Calculated properties

Task: estimate the r2SCAN+rVV10 result for a B atom (in BCl3HHfO2; bonded to 2 O, and to O of the surface) of the adsorbed product of the step B-O-H* + HfCl4 → B-O-HfCl3* + HCl (earlier: BCl3 binds at O-H and loses Cl as HCl, then H2O replaces the grafted group's Cl with OH, releasing HCl (twice)) on (101)-oriented α-cristobalite SiO2 with a single-silanol surface concentration of 4.9 × 10¹⁴ cm⁻² (coverage 0.61 per nm²) (remark: the product may have lower forms).
Answer: minimum B–O bond length 1.35 Å, maximum B–O bond length 1.41 Å, B(adsorbate)-O(surface) bond distance 1.35 Å and height along the surface normal, measured from the adsorbate-free slab's topmost heavy atom 0.7 Å